Calculations on Hf3Rh5 (Pbam) with PET-OMAD-S (machine-learned potential) yield a compression modulus of 198 GPa.

With DFT-PBEsol, we obtain for AlCa2NbO6 (Fm-3m) a compression modulus of 186 GPa.

Calculations on Fe2Mn2Ni3Pt (I4mm) with DFT-PBEsol yield a compression modulus of 206 GPa.

With DFT-PBEsol, we obtain for Co4MoTa (P-3m1) a compression modulus of 275 GPa.